Simulation summary

We ran DFT (r2SCAN) on the D88 Ti$_5$Si$_3$ (10$\bar{1}$2) surface and found that its surface energy is 2.14 J m-2.
When Te3 Y2 [Fddd] is calculated with diffusion Monte Carlo on cohesion (with LDA's fixed nodes, against r2SCAN), the change in cohesive energy on going from DFT to diffusion QMC is 0.21 eV atom⁻¹.
When Ba1 Be3 O4 [P$\bar{6}$2c] is calculated with AFQMC on cohesion (against r2SCAN), the AFQMC correction to E$_{coh}$ is -0.11 eV atom⁻¹.
When Ba1 Rh6 Ru6 Si6 [R$\bar{3}$m] (nonmagnetic calculation) is calculated with DFT (r2SCAN), the volume is 15.4 Å3/atom.